DFT results

Ga₃Zn₈Sr₃ in #2, neutral Zn vacancy (V_Zn) (6-fold site), relative to the pure elements, supercell of 28 atoms by r2SCAN+D4 => formation energy 0.77 eV
(11-20) Sn₂PbSe₂Te surface in #156, film thickness 6.5 Å by HISS+SOC => calculated smallest direct gap 1.029 eV
CuRh₂Mg₃ in #123 by PBEsol => bulk modulus 108 GPa
(100) PbPd₂Ce₂ surface in #127, film thickness 11.7 Å by HSE06 => density of states within about 0.2 eV of the Fermi level 0.946 states/eV per atom
Zn₄Y₃Mg in #166, In incorporated on the Mg sublattice (In_Mg), 1 in every 4 substituted by r2SCAN => lattice constant a 4.901 Å, lattice constant c 24.67 Å, mean distance from the doped site to its 14 nearest neighbours 3.215 Å, change in volume per atom 0.116 %
spinel VMg₂O₄, Ga incorporated on the Mg sublattice (Ga_Mg), 1 in every 8 substituted by HSE06 (remark: doubtful: the cells may be in different spin or electronic states, so their differences needn't come from the stated change) => substitution energy 2.60 eV
Al₅Ag₇Y in #5, neutral Ag antisite on the Al site (Ag_Al) (site 1 of 3), relative to the pure elements, supercell of 26 atoms by PET-MAD-S 1.6 (machine-learned potential) => formation energy 0.04 eV
Nb₃TaC₄ in #221, W incorporated on the Ta sublattice (W_Ta), 1 in every 4 substituted by r2SCAN => density of states within about 0.4 eV of the Fermi level 0.342 states/eV per atom
(110) GaCuPdHf surface in #216, film thickness 8.8 Å by LDA (remark: doubtful: it includes the strain energy of another functional's geometry) => surface energy 2.17 J/m²
Ni₈Ir in #139, neutral Ir antisite on the Ni site (Ir_Ni) (next to 1 Ir and 11 Ni), supercell of 27 atoms by PBEsol+DMFT => largest lasting moment of a d shell in the paramagnet 0.303 μB, largest instantaneous moment of a d shell 1.052 μB
AlGaNAs in #31, Zn incorporated on the Al sublattice (Zn_Al), 1 in every 8 substituted by r2SCAN => density of states within about 0.4 eV of the Fermi level 0.056 states/eV per atom
AlRh₅, (101) slab, parent-cubic {331} orientation, thickness of about 11 Å, with replacement of the outermost rhodium by copper by r2SCAN => calculated band gap 0.00 eV
MnFe2Ge in Fm-3m, (110) surface, 6.0 Å film by PBEsol (remark: doubtful) => surface energy 2.41 J/m²
(100) HgNaCsTe₂ surface in #119, film thickness 9.5 Å by HSE06 => electron affinity 3.17 eV
(010) Al₂ZnAu₂ surface in #59, film thickness 8.7 Å by HSE06 (remark: doubtful: it includes the strain energy of another functional's geometry) => surface energy 1.06 J/m²
GaPtSc in #62 by HSE06 => calculated band gap 0.00 eV
(100) Ni₂Pt₄Fe₃ surface in #12, film thickness 11.8 Å by r2SCAN+rVV10 => net magnetic moment 1.45 μB per atom
TiHfS₂Se₂ in #6, neutral S vacancy (V_S) (next to 1 Hf and 2 Ti), relative to the pure elements, supercell of 24 atoms by SCAN (remark: doubtful: it includes the strain energy of another functional's geometry) => formation energy 2.61 eV
Ru₂CoNb₃Si₃ in #38 by HSE06 (remark: doubtful: it includes the strain energy of another functional's geometry) => formation energy -0.70 eV per atom
Ta₃Ti₃Si₄ in #5, neutral Ti vacancy (V_Ti) (site 1 of 2), relative to the pure elements, supercell of 30 atoms by PET-OMAD-S (machine-learned potential) => formation energy 3.66 eV
Ga₂La₅ in #15 by PBEsol (remark: without LO-TO splitting) => highest zone-center phonon frequency 149 cm⁻¹
RaLi₂GeTe₂Se₂ in #42 by PBE0-1/3 (remark: doubtful: it includes the strain energy of another functional's geometry) => energy of mixing from Li2RaGeSe4 and Li2RaGeTe4 in the I-42m structure 14.90 meV/atom
AlNiPtCo in #160 by MACE-MPA-0 (machine-learned potential) => bulk modulus 188 GPa
TiFePt2 in I4/mmm, (100) surface, 5.8 Å film by EAM (force field) => surface energy 2.30 J/m²